Calculated properties

Crystal & System & Theory & Remark & Result \\
\hline
initially clean Si(100)-p(2×2) with buckled dimers after adsorption of 10.2 Br atoms per nm² & 1.18 nm² cell & r²SCAN+rVV10 & a rebuilt layer, which a real surface needn't reach; from a provisional projection & mean ICOHP of the intact Si–Si back bonds before modification, for surface Si bonded to 1 Br of the added atoms -5.49 eV; post-modification mean ICOHP of surviving Si-Si back bonds at surface Si bonded to 1 added Br -5.29 eV \\
α-SiO2(0001) (quartz, bare siloxane termination + 3.5 adsorbed HF per nm²) & 1.44 nm² cell & r²SCAN+rVV10 & a rebuilt layer, which a real surface needn't reach; from a provisional projection & initial mean ICOHP of the O–Si back bonds that survive modification, for surface O that ends up lifted and bonded to 1 added H -9.09 eV; ICOHP on the modified surface averaged over the intact backbonds to Si neighbors of a raised surface O bearing 1 added H -9.47 eV \\
rearranged NH2- and NH-terminated amorphous Si3N4 surface at an adsorbed HCl coverage of 5.2 nm⁻² & 1.16 nm² cell & r²SCAN+rVV10 & a rebuilt layer, which a real surface needn't reach; from a provisional projection; one patch of a glass that a learned potential made & ICOHP_avg,before of retained N–Si back bonds for surface N that ends up bonded to 1 added H -8.54 eV; mean ICOHP of remaining nitrogen–silicon back bonds after the modification at surface N attached to 1 added H -8.47 eV \\